## SiMe2(NMe2)2 adsorbed on amorphous HfO2 with 6.7 OH per nm², coverage 0.84 per nm², intact
r2SCAN+rVV10 results
remark: one small patch, and a learned potential made the glass
substrate deformation energy E_def,sub: 0.33 eV
energy cost of distorting the adsorbate from its free geometry to its adsorbed geometry: 0.32 eV
ΔE_int of the deformed adsorbate and slab: -1.87 eV
nonlocal dispersion contribution to the adsorption energy: -0.77 eV

## H-passivated Si(100)-2×1 with each dimer atom bonded to one H, reaction Si-H* + Mo(C6H6)2 → Si-Mo(C6H6)(C6H6·H)*, cell footprint 1.18 nm²
rev-vdW-DF2//r2SCAN+rVV10 results
remark: r2SCAN+rVV10 missed its lab check on barriers; a lower path may exist; a structure isn't fully relaxed
ETS relative to the separated reactants: 1.51 eV

## F-covered bixbyite Y2O3(111) with 3.1 F atoms per nm², reaction Y(acac)* + F* + Hacac(g) → Y(acac)2* + HF(g) at a top Y atom (originally bonded to 3 O and 3 F), simulation cell with a 1.94 nm² cross-section parallel to the surface
r2SCAN+rVV10 results
remark: not checked against measurements; a state may be metastable
ΔE_uptake of the ligand: 0.22 eV

## wurtzite gallium(III) nitride [P6_3mc], Mn substitutional on Ga (Mn_Ga), neutral defect with 4 unpaired electrons, concentration 1 × 10²⁰ cm⁻³, directionally averaged
HSE06 (partly with r2SCAN force constants) + T-matrix and Boltzmann transport results
remark: the same calculation in r2SCAN missed its lab check; leaves out scattering by the defect's spin or reorientation; from a small supercell, whose images affect the defect strongly
κ_lat(200 K): 127 W/(m·K)
κ_lat(400 K): 80.4 W/(m·K)
κ_lat(600 K): 60.1 W/(m·K)

## gaseous ZnO, name: zinc monoxide
ωB97M-V//ωB97X-D3(BJ) results
remark: spin-contaminated; the neutral has a lower form
ΔE_relax (anion, neutral geometry → anion geometry): -0.08 eV

## gaseous RhCp(C2Me2)(CO), name: (2-butyne)(carbonyl)(cyclopentadienyl)rhodium
ωB97M-V//ωB97X-D3(BJ) results
remark: not checked against measurements; spin-contaminated
vertical detachment energy of the rearranged anion: 2.44 eV

## CO adsorbed on bare hexagonal La2O3(0001), coverage 0.83 per nm², intact
r2SCAN+rVV10 results
net Bader charge of the adsorbate: -0.03 e
adsorption-induced vacuum level shift: -0.03 eV

## hcp Ru(0001) / melt-quenched W2C (thickness ≈ 10 Å) / hcp Ru(0001) trilayer, lowest total energy among 3 small samples, stack order bottom → top, close-packed rows aligned parallel
PBEsol + Landauer transport results
remark: the same calculation in r2SCAN missed its lab check on sharp joins of pure metals; a learned potential made the glass; the film has reacted with the leads
resistance-area product: 2.17 fΩ m²
electron reflection coefficient R (mean): 78.5 %
Landauer–Büttiker conductance per unit area: 0.3620 ×10¹⁵ S/m²

## aqueous cleavage of the Si-Si bond of SiF-Si under the dimer of a nine-atom cage cut from Si(100) and capped with H (a cluster model of silicon) by water, neat H₂O, direct path not via an adduct, 3 added explicit H₂O
ωB97M-V/SMD//B3LYP-D4 results
remark: this method missed its lab check
electronic energy ΔE of the prereaction complex referenced to the free reactants: -23.0 kJ/mol
electronic energy of the post-cleavage intermediate (new group on the central atom) minus the sum of the electronic energies of the isolated reactants: 31.5 kJ/mol
electronic energy of TS2 (2 H transfers) relative to the separated reactants: 43.2 kJ/mol
electronic energy of the product complex relative to the isolated reactants: -115.5 kJ/mol

## a-InGaO (In:Ga = 3:1), O atom (bonded to 4 In; 2.95 Å from the defect) at an O vacancy (charge +2; the missing O was bonded to 2 In and 1 Ga; nearest metals In at 2.5 Å, In at 2.6 Å, Ga at 2.9 Å, Ga at 3.1 Å and In at 3.5 Å)
DFT (r2SCAN) results
remark: such values missed their lab check; a learned potential made the glass
¹⁷O quadrupole coupling constant (C_Q): 2.15 MHz
asymmetry parameter η of the electric field gradient tensor: 0.76

## gaseous GeHBr2, name: dibromogermyl radical
ωB97M-V//ωB97X-D3(BJ) results
positive-ion energy change on relaxing from the neutral's geometry: -1.04 eV
ΔE_relax (anion, neutral geometry → anion geometry): -0.85 eV

## subsurface interstitial O under the Ru(10-10) surface, 1.4 O atoms/nm², most stable site 2.15 to 4.3 Å deep
rev-vdW-DF2 results
Δr_max (host atoms): 0.37 Å
energy cost of distorting the host lattice: 2.05 eV